First-principles data

Q: What does GFN1-xTB (tight binding) give for Pb6SeSTe4 in C2/m?
A: The G$_{VRH}$ is 48.96 GPa, the polycrystalline Young's modulus (Hill) is 126.1 GPa, the Γ-point frequency of the computational cell's topmost phonon branch is 237.9 cm⁻¹, the isotropic Poisson ratio (VRH) is 0.288, the aggregate compressional wave velocity V$_{P}$ is 4.227 km s⁻¹ and the polycrystalline transverse sound velocity is 2.307 km s⁻¹.

Q: What does PET-OMat-S (machine-learned potential) give for BaMg$_{3}$SnN$_{4}$ in No. 8?
A: The G$_{VRH}$ is 60.06 GPa, the polycrystalline Young's modulus (Hill) is 149.1 GPa, the isotropic Poisson ratio (VRH) is 0.241, the aggregate compressional wave velocity V$_{P}$ is 6.125 km s⁻¹, the polycrystalline transverse sound velocity is 3.576 km s⁻¹ and the Debye temperature from elastic constants is 477.5 K.

Q: What does PET-MAD-S 1.6 (machine-learned potential) give for CaMg$_{2}$Se$_{3}$ in No. 71?
A: The G$_{VRH}$ is 38.50 GPa, the polycrystalline Young's modulus (Hill) is 95.09 GPa, the Γ-point frequency of the computational cell's topmost phonon branch is 247.4 cm⁻¹, the isotropic Poisson ratio (VRH) is 0.235, the aggregate compressional wave velocity V$_{P}$ is 5.262 km s⁻¹ and the polycrystalline transverse sound velocity is 3.098 km s⁻¹.

Q: What does PBEsol give for In3Al3GaSbAs6 in Cm?
A: The G$_{VRH}$ is 31.91 GPa, the polycrystalline Young's modulus (Hill) is 81.50 GPa, the Γ-point frequency of the computational cell's topmost phonon branch is 343.6 cm⁻¹, the ΔE$_{mix}$ vs. Cm In$_{3}$Ga$_{4}$SbAs$_{6}$ and Cm In$_{3}$Al$_{4}$SbAs$_{6}$ is -2.458 meV per atom, the isotropic Poisson ratio (VRH) is 0.277 and the estimated Vickers hardness (empirical correlation) is 4.818 GPa.

Task: estimate the PBEsol result for Na$_{2}$ZnOTe in No. 123.
Answer: G$_{VRH}$ 26.44 GPa, polycrystalline Young's modulus (Hill) 66.77 GPa, single-crystal elastic constant C11 78.23 GPa, single-crystal elastic constant C12 2.16 GPa, single-crystal elastic constant C13 48.02 GPa and single-crystal elastic constant C33 136.5 GPa

Q: What does PET-OMat-S (machine-learned potential) give for MnCr$_{3}$Al$_{2}$B$_{4}$ in No. 8?
A: The G$_{VRH}$ is 140.2 GPa, the polycrystalline Young's modulus (Hill) is 346.4 GPa, the Γ-point frequency of the computational cell's topmost phonon branch is 894.9 cm⁻¹, the ΔE$_{mix}$ vs. Cmmm Mn$_{2}$AlB$_{2}$ and Cmmm Cr$_{2}$AlB$_{2}$ is -5.454 meV per atom, the isotropic Poisson ratio (VRH) is 0.235 and the aggregate compressional wave velocity V$_{P}$ is 8.599 km s⁻¹.

Q: What does PET-OMat-S (machine-learned potential) give for V$_{2}$Co in No. 140?
A: The G$_{VRH}$ is 66.01 GPa, the polycrystalline Young's modulus (Hill) is 178.7 GPa, the single-crystal elastic constant C11 is 275.6 GPa, the single-crystal elastic constant C12 is 183.1 GPa, the single-crystal elastic constant C13 is 135.7 GPa and the single-crystal elastic constant C33 is 368.5 GPa.

Task: estimate the PBEsol result for Al$_{4}$NP$_{2}$As in No. 115.
Answer: G$_{VRH}$ 48.88 GPa, polycrystalline Young's modulus (Hill) 125.7 GPa, single-crystal elastic constant C11 179.3 GPa, single-crystal elastic constant C12 55.66 GPa and single-crystal elastic constant C13 75.31 GPa